- amorphous InGaZnO<sub>4</sub>, O atom (bonded to 2 In and 1 Ga; to 2 In, 1 Ga and 1 Zn without the defect; 2.59 Å from the defect) at an O vacancy (charge 0; the missing O was bonded to 2 In, 1 Ga and 1 Zn; nearest metals In at 2.1 Å, Zn at 2.2 Å, In at 2.3 Å, Ga at 2.4 Å and Zn at 3.3 Å): LAK on r2SCAN geometries (remark: such values missed their lab check; a learned potential made the glass; the sign means little, as η is near 1) NQCC C_Q for ¹⁷O 2.91 MHz